{"compound": "(110) La3AuS6 surface", "space_group": "P-1", "system": "7.1 Å film", "method": "r²SCAN", "surface energy per unit area [J/m^2]": 0.59}
{"compound": "(10-10) Mg3Ag2Ga4Al2 surface", "space_group": "P-3m1", "system": "7.6 Å film", "method": "LDA", "remark": "doubtful: it includes the strain energy of another functional's geometry", "surface energy per unit area [J/m^2]": 1.20}